| Crystal | System | Functional | Remark | Result |
|---|---|---|---|---|
| Co(0001) (clean surface) | Mg atom (bonded to 3 C, and to 3 Co of the surface) of intact adsorbed MgCp2, coverage 1.19 per nm² | r2SCAN ΔSCF on r2SCAN+rVV10 geometries | its lab check passed, but had no case like this; partly dissociated, with a bond stretched by over 18%; its calibration, in a metal, may not carry over; at best metastable, as a reacted form is lower | core-level Mg 2p3/2 binding energy (from the Fermi level, calibrated to one measured line) 50.14 eV |
| WO₂Cl₂(a) → WOCl₂(a) + O(a) on Si-terminated t-WSi₂(112) predosed to a coverage of 5.6 I atoms/nm² | 1.24 nm² cell | harmonic transition-state theory on RPBE//rev-vdW-DF2 | the surface itself rearranges; counts from the reactant's rearranged layer; the top may be too high, as its layer is in a higher form than the reactant's; may include a further rebuilding of the surface; may be too fast, as any rise to the separated fragments isn't counted | log10 of the reaction probability per collision from the gas (300 °C, if the layer doesn't block it) -25.5 |
| HfSi by thermal ALD from Hf(N(CH₃)₂)4 (first pulse) and SiH₃N(CH₃)₂ (second pulse) on the Si-terminated HfSi(210) surface (axes b < c < a) | doses: 10 Pa for 2 s then 100 Pa for 10 s, with 5 s purges | a mean-field microkinetic model on RPBE//rev-vdW-DF2 (worse than guessing on published processes) | this model missed its lab check; growth from the precursor alone may be false; the model has no sink for the precursor's carbon, so any that stays limits growth; saturation is unsure, as dense layers rebuild the surface; no growth of HfSi; that may be false, as this functional puts deposition too far uphill | net Hf growth per cycle (100 °C) 0.00 atoms/nm²; net Si growth per cycle (100 °C) 0.00 atoms/nm²; net Hf growth per cycle (200 °C) 0.00 atoms/nm²; net Si growth per cycle (200 °C) 0.00 atoms/nm²; net Hf growth per cycle (300 °C) 0.00 atoms/nm²; net Si growth per cycle (300 °C) 0.00 atoms/nm² |
| amorphous Ru36Ta24C40 | melt-quenched, atoms at rest | PBEsol + Kubo-Greenwood | the same calculation in r2SCAN missed its lab check on glasses; some light atoms bonded to each other; a learned potential made the glass | residual resistivity 207 μΩ cm |
| fluorinated (001)-oriented m-HfO₂ slab with 7.6 bridge-bonded F atoms per nm² | N atom (bonded to 2 H and C, and to Hf of the surface; donating an H bond to O) of intact adsorbed aniline, coverage 0.95 per nm² | r2SCAN ΔSCF on r2SCAN+rVV10 geometries | its lab check passed, but had no case like this; one of several forms of this termination; the surface is metastable, as it has a lower form | core-level N 1s binding energy (from the vacuum level of the adsorbate-free surface, calibrated to one measured line) 405.91 eV |
| ZB GaAs | Pt_Ga center, charge 0, spin 3/2, about Td symmetry, nucleus: Ga with 4 As at 2.45 to 2.46 Å, 3.99 Å from the atom with the most spin, mean of 12 alike | r2SCAN on HSE06 geometries | the ground state is unsure | net spin on the atom (in its Voronoi cell) 0.026 electrons |
| unmodified gold (111) | ordered monolayer of the sulfonic acid C4H10O3S (R-SO3H → RSO3* + ½ H2, R = butyl) | rev-vdW-DF2 | not checked against measurements; without the herringbone reconstruction; a small difference, which magnifies errors | reaction energy per added molecule (on going from 3.43 to 3.92 per nm², negative if favourable) -0.9 eV; reaction energy per added molecule (on going from 3.92 to 4.58 per nm², negative if favourable) -0.5 eV |
| wet-chemical Si-H bond oxidation by aqueous H₂SO₅ in a Si(SiH₃)₂(OH)-H cluster representing silicon | 3 further explicit waters, etchant at 1 mol/L, its parts already together, multistep oxidation | r2SCAN-D4/SMD//B3LYP-D4 | this method missed its lab check | Gibbs energy barrier at 25 °C (largest rise from the reactants or any minimum reached first) 76.1 kJ/mol; log10 of the Eyring rate per bond in s⁻¹ (25 °C, 1 mol/L of preassociated etchant) -0.5 |